1. HfH(cyclo[CCHCHCHCH])Cp(NH) adsorbed on Hf/N-terminated HfN(100): rev-vdW-DF2 d_max(C-C) within the adsorbate 1.46 Å, Hf–H bond length in the adsorbate 2.05 Å, Hf–N bond length in the adsorbate 2.06 Å
2. Cu(cyclo[CCH2CH2CHCHCH2CH2CH])(hfac) adsorbed on Al/Cu-terminated θ-CuAl2(101), hfac: hexafluoroacetylacetonate: rev-vdW-DF2 d_max(C-C) within the adsorbate 1.55 Å, longest Cu-O bond length in the adsorbate 2.17 Å, longest O-C bond length in the adsorbate 1.43 Å, longest C-F bond length in the adsorbate 1.37 Å
3. cyclic CH(SiH3)CHCHCHCH adsorbed on the Si-terminated HfSi(210) surface (lattice parameters b < c < a): rev-vdW-DF2 d_max(C-C) within the adsorbate 1.49 Å
4. Mo(CH2CHCH2)Cp(CO)2 adsorbed on Mo(321) precovered with 1.8 CH2CHCH2 per nm², 1.67 nm² cell: rev-vdW-DF2 (remark: the layer rearranges into a higher form than its reference, and a lower one may exist; an adsorbate's ring lies on the surface, and has nearly left its metal; the search may have missed a lower arrangement of the layer) d_max(C-C) within the adsorbate 1.46 Å, longest C-O bond length in the adsorbate 1.32 Å